Calculated properties

## BaPtBi in P6̄m2
r2SCAN+rVV10 results
occupation n_6p per Bi atom: 4.0
barycentre of the filled part of the Bi 6p band referenced to the Fermi energy: -2.42 eV

## Rb₂TlNi₂F₇ in I4/mmm
r2SCAN+U shifted to the HSE06 gap results
zero-frequency electronic refractive index: 1.63
clamped-ion dielectric permittivity ε(∞): 2.66
n(589 nm): 1.65
optical birefringence (λ → ∞): 0.006
optical anisotropy Δn (589 nm): 0.008
Abbe coefficient: 48

## Hf₃ZrPd₁₂ in P4/mmm
DFT-r2SCAN results
ρλ along the worst axis: 71.8 ×10⁻¹⁶ Ω m²

## MgZr₄Rh₅ in P4/mmm
DFT-r2SCAN results
wavelength of the dip in R(λ): 480 nm
dip reflectance: 37 %